First-principles data

- 2H-AlN, Ca atom occupying an Al lattice site paired with a Sc atom occupying an Al lattice site, charge 0, spin 1/2, about C1 symmetry, nucleus: Al with 4 N at 1.85 to 1.93 Å, 1.93 Å from the atom with the most spin: PBEsol on HSE06 geometries (remark: the isotropic part lacks core polarization) isotropic hyperfine parameter a for ²⁷Al -14.1 MHz, ²⁷Al anisotropic hyperfine constant b (A∥ = a + 2b) 0.68 MHz